crystal & space group & case & functional & remark & result \\
\hline
amorphous indium gallium zinc oxide with an atomic ratio of In:Ga:Zn = 1:4:1 & - & Ga atom (neighbours O at 1.84, 1.85, 1.89 and 1.95 Å; nearest metal Zn at 3.09 Å; 2.03 Å from the defect) at an O vacancy (charge +1; the missing O was bonded to 3 Ga; nearest metals Ga at 1.8 Å, Ga at 2.0 Å, Ga at 2.2 Å, Ga at 3.1 Å and Zn at 3.1 Å) & DFT (r2SCAN) & a learned potential made the glass; it may ionize in a larger cell; this form is never the stable one in HSE06 & net s spin on the atom (in its PAW sphere) 0.008 electrons; net p spin on the atom (in its PAW sphere) 0.004 electrons; net d spin on the atom (in its PAW sphere) 0.002 electrons \\
lutetium-doped GaN, hexagonal BN-like polymorph with planarity enforced, 16.7% cation-site doping & - & in-plane lattice fixed to that of wurtzite (0001) at -2% biaxial strain, one Ga40Lu8N48 special quasirandom structure & DFT (r2SCAN) & not checked against measurements & energy relative to the wurtzite film 528.5 meV per formula unit \\
hexagonal Zr5CuSb3 & P6_3/mcm, No. 193 & structure optimized with r2SCAN & DFT (PBEsol) & - & mean Fermi velocity 3.75 ×10⁵ m/s \\
the gas-phase reaction Ti(OMe)4(SMe2) → Ti(OMe)4 + Me2S & - & - & PBE0-D3(BJ) & not checked against measurements & bond dissociation enthalpy at 298 K 31.1 kJ/mol; reaction entropy at 298 K and 1 bar 169 J/(mol K) \\
clean monoclinic ZrO2(-111) surface & - & reaction Zr* + CF3COOH(g) → Zr(CF3COO)* + H* (on O) at a top Zr atom (originally bonded to 6 O), 1.33 nm² surface cell & HSE06-D3(BJ)//r2SCAN+rVV10 & not checked against measurements & reaction energy of the ligand's uptake -2.85 eV \\
dissociation of adsorbed CH2 into adsorbed CH and H on W(110) & - & - & rev-vdW-DF2 & this method missed its lab check & activation barrier from the adsorbed reactant 0.18 eV \\
alpha-Al2O3 & R-3c, No. 167 & substitutional gallium on the aluminum site, relaxed off-site Ga configuration, -2 charge state & PBEsol (partly with r2SCAN force constants) + T-matrix & not checked against measurements; the defect's scattering is probably a little low; a weak resonance can come from the cell's size & resonant phonon-scattering frequency 3.0 THz \\
electron-impact fragmentation of InFBr gas into the cation InF⁺ and the atomic anion Br⁻ & - & - & PBE0-D3(BJ)//ωB97X-D3(BJ) & not checked against measurements & thermochemical threshold energy at 0 K 8.02 eV \\
two-atom system of uncharged N and Ni in free space & - & lowest state found, E(AB) − E(A) − E(B) & scalar-relativistic r2SCAN & not checked against measurements & interaction energy (0.4 Å apart) 787.4 eV; interaction energy (0.45 Å apart) 556.4 eV; interaction energy (0.5 Å apart) 390.1 eV; interaction energy (0.6 Å apart) 197.5 eV; interaction energy (0.7 Å apart) 105.3 eV; interaction energy (0.8 Å apart) 58.49 eV \\
dissociation of adsorbed CF2O into adsorbed CFO and F on Cu(111) & - & - & optB88-vdW//rev-vdW-DF2 & the same calculation in rev-vdW-DF2 missed its lab check & activation barrier from the adsorbed reactant 0.46 eV; energy of the transition state relative to the gas-phase reactant 0.23 eV \\
reaction Rh(acac)(CO)2* → Rh(acac)(CO)* + CO* on Rh(211) & - & acac: acetylacetonate & RPBE//rev-vdW-DF2 & - & activation barrier from the adsorbed reactant 0.07 eV; energy of the transition state relative to the gas-phase reactant -1.61 eV \\
gaseous tetraisopropoxotitanium (Ti(OiPr)4) & - & O atom (bonded to C and Ti; one of 4 alike), free molecule & RPBE ΔSCF on r2SCAN+rVV10 geometries & - & core-level O 1s binding energy (from the vacuum level, calibrated to one measured line) 536.18 eV; core-level O 1s binding-energy shift (relative to O bonded to 2 H in gaseous H2O) -3.72 eV \\